Ca2 O3 Zn1 (space group No. 36), self-trapped hole; r2SCAN; self-trapping energy E_ST: 0.57 eV; E_t − E_v: 1.32 eV; distortion energy E_dist: 0.75 eV
F6 Mg1 Sr1 Zn1 (space group No. 163), self-trapped electron; r2SCAN; self-trapping energy E_ST: 0.58 eV; trap level below the conduction band edge: 3.11 eV; distortion energy E_dist: 2.53 eV; hopping barrier: 0.58 eV
Bi1 Co1 Se1 (space group No. 198), self-trapped hole; r2SCAN (remark: no self-trapped carrier was found); self-trapping energy E_ST: 0.00 eV
O6 Sb1 Sc1 Ti1 (space group No. 163), self-trapped hole; r2SCAN; self-trapping energy E_ST: 0.67 eV; E_t − E_v: 1.84 eV; distortion energy E_dist: 1.17 eV; hopping barrier: 0.10 eV
strontium titanate (SrTiO3) (space group No. 74), self-trapped hole; r2SCAN (remark: By its imaginary polar vibration the perfect crystal would distort at 0 K, and these numbers are for the undistorted form); self-trapping energy E_ST: 0.17 eV; E_t − E_v: 0.90 eV; distortion energy E_dist: 0.73 eV
Cl1 Na3 O1 (space group No. 221), self-trapped electron; r2SCAN (remark: no self-trapped carrier was found); self-trapping energy E_ST: 0.00 eV
yttrium molybdate (Y2Mo3O12) (space group No. 113), self-trapped electron; r2SCAN; self-trapping energy E_ST: 0.67 eV; trap level below the conduction band edge: 1.84 eV; distortion energy E_dist: 1.17 eV; hopping barrier: 0.36 eV
Cs1 F2 H4 N1 (space group No. 62), self-trapped electron; r2SCAN; self-trapping energy E_ST: 0.50 eV; trap level below the conduction band edge: 6.09 eV; distortion energy E_dist: 5.59 eV
Pb5ZrTi4O15 (space group Cmm2), self-trapped electron; r2SCAN; self-trapping energy E_ST: 0.06 eV; trap level below the conduction band edge: 0.47 eV; distortion energy E_dist: 0.41 eV
chalcopyrite ZnSiAs2 (space group I-42d), self-trapped electron; r2SCAN (remark: no self-trapped carrier was found); self-trapping energy E_ST: 0.00 eV
ordered AlAs0.5P0.5 (space group No. 115), self-trapped electron; r2SCAN (remark: no self-trapped carrier was found); self-trapping energy E_ST: 0.00 eV
As2 Ba1 O8 Zn2 (space group No. 14), self-trapped electron; r2SCAN; self-trapping energy E_ST: 0.52 eV; trap level below the conduction band edge: 3.06 eV; distortion energy E_dist: 2.54 eV